| formula | symmetry | case | method | remark | result |
|---|---|---|---|---|---|
| SrIr2P2 | I4/mmm | +3% uniaxial strain along [110] | optB88-vdW | - | N(E) within ~0.2 eV of EF 0.469 states/eV per atom |
| Bi4CrTe7 | C2/m, No. 12 | - | DFT (LDA) | - | N(E) within ~0.4 eV of EF 0.299 states/eV per atom; DOS spin polarization near EF 41.55 %; highest spin magnetic moment among all atomic sites 3.179 μB |
| RuAsSe | P21 | - | PET-OMAD-S (machine-learned potential) | - | ΔEf -0.5 eV atom⁻¹ |
| Ba4BiO6 | R-3c | - | hybrid DFT (HSE06) | - | lowest zone-center optical phonon frequency (negative if imaginary) -522.5 1/cm |
| CuPd6Pt | P4/mmm, No. 123 | - | DFT (PBEsol) | - | calculated bandgap energy 0.0 eV |
| Li2CdTe2 | P21/m | - | DFT (PBEsol) | - | calculated Eg (direct) 0.999 eV |
| V2ZrS | Cmcm, No. 63 | - | DFT (PBEsol) | without LO-TO splitting | highest phonon wavenumber at q = 0 (without LO–TO splitting) 437 1/cm |
| thortveitite-type In2Ge2O7 | C2/m | - | DFT (LDA) | doubtful: it includes the strain energy of another functional's geometry | ΔEf -2.0 eV atom⁻¹ |
| CuZn3Au12 | Im-3m, No. 229 | +1.2% (001) biaxial strain | DFT (PBEsol) | - | E(ε) − E(0) 1.222 meV/atom; average in-plane normal stress (+ tensile, − compressive) 0.750 GPa |
| ordered Al0.25Ga0.75P0.5As0.5 | Cm, No. 8 | - | r²SCAN+D3(BJ) | - | calculated Eg (direct) 1.722 eV |
| Sn3MoS6Se2 | C2/m, No. 12 | at 3 GPa | DFT (r2SCAN) | - | volume per atom 23 Å³/atom |
| W2Ti2HfN5 | R3m, No. 160 | - | DFT (PBEsol) | - | ΔEf -1.2 eV atom⁻¹ |
| SnInCu6 | P-6m2, No. 187 | - | SevenNet-l3i5 (machine-learned potential) | without LO-TO splitting | highest phonon wavenumber at q = 0 (without LO–TO splitting) 220 1/cm |
| PtCo3Fe4B4 | Amm2, No. 38 | - | DFT (PBEsol) | - | N(E) within ~0.4 eV of EF 0.881 states/eV per atom; DOS spin polarization near EF -30.56 %; highest spin magnetic moment among all atomic sites 1.902 μB |
| CoMnB2 | Pmc21, No. 26 | at 2 GPa | hybrid DFT (HSE06) | doubtful: the cell isn't fully relaxed | N(E) within ~0.2 eV of EF 0.237 states/eV per atom; DOS spin polarization near EF -12.01 %; highest spin magnetic moment among all atomic sites 3.380 μB |
| Al3NiLuLa2Ge2 | Amm2, No. 38 | uniaxial [010] strain of +2% | DFT (PBEsol) | - | volume per atom 20 Å³/atom |